| Crystal | Symmetry | Functional | Remark | ΔE_f [eV per atom] |
|---|---|---|---|---|
| MgSiPAs | I212121 | DFT-PBEsol | - | -0.35 |
| Mg2IrCuN2 | Pmmm | MACE-MPA-0 (machine-learned potential) | - | -0.21 |
| KLiCdO2 | P3m1 | r²SCAN+D4 | doubtful: it includes the strain energy of another functional's geometry | -1.51 |
| SrHgSi | P63/mmc | DFT-HSE06 | - | -0.44 |